Calculated properties

HSE06 gives substitutional Be on the Si site complexed with substitutional Sc on the Si site in 4H-SiC (P6$_3$mc, hexagonal) (charge-state-specific ground-state geometry) (remark: it may have changed its form; not checked against measurements) a change in formation energy at -2% biaxial strain in the (001) plane (charge 0) of 135 meV.

PBEsol gives substitutional Be on the Ti site in rock salt TiC (remark: it may have changed its form; not checked against measurements) a change in formation energy at -2% biaxial strain in the (001) plane of -176 meV.

PBEsol predicts that substitutional Rh on the Zr site in rock salt ZrN (remark: it may have changed its form; not checked against measurements) has a change in formation energy at -2% biaxial strain in the (001) plane of -41 meV, a change in formation energy at +2% biaxial strain in the (001) plane of -263 meV and a change in formation energy at -1% strain under uniaxial stress along [100] of -23 meV.

HSE06 gives substitutional F on the O site complexed with a Si-on-Hf antisite in hafnon (HfSiO$_4$) (charge-state-specific ground-state geometry) (remark: the supercell may bias an open shell's anisotropy; it may have changed its form; not checked against measurements) a change in formation energy at -2% biaxial strain in the (001) plane (charge 0) of -172 meV.